Computed values

low-density amorphous InGaZnO$_{4}$ (5.53 g/cm³), O atom (bonded to 2 In and 1 Ga; 3.53 Å from the defect) at interstitial H (charge +1; as a hydroxyl; nearest metals In at 2.6 Å, Zn at 2.7 Å, In at 2.8 Å, Ga at 3.0 Å and In at 3.1 Å); r2SCAN (remark: such values missed their lab check; a learned potential made the glass); C_Q(¹⁷O): 5.62 MHz; electric-field-gradient (EFG) asymmetry η: 0.25